At the DFT-PBEsol level, CsCrTe₂ (R3m) (+1% biaxial strain in the (0001) plane) shows an εzz (z normal to the (0001) plane) of -0.635 %.

At the hybrid DFT (HSE06) level, Nb₂VNi (Ama2) (+1.6% uniaxial strain along [010], other dimensions held) shows an electronic density of states near the Fermi level (within about 0.2 eV) of 0.702 states/eV per atom, an elastic strain energy of 3.449 meV per atom and a tension-positive uniaxial stress of 4.611 GPa.